{"formula": "β-Ga2O3", "case": "S-vacancy pair (S_O–V_O), 3-fold Ga-coordinated O site (mean distance 1.91 Å) and 3-fold Ga-coordinated O site (mean distance 1.87 Å), total magnetic moment 1 μB for q = +1 and 0 μB for q = 0, metastable configuration for q = +1", "xc": "r²SCAN", "remark": "one charge is never the lowest (negative U); such barriers missed their lab check, and real ones can be far lower", "classical barrier for electron capture at charge state +1 (configuration-coordinate diagram) [eV]": 0.12, "Marcus barrier for conduction-band electron capture by the +1 charge state [eV]": 0.18}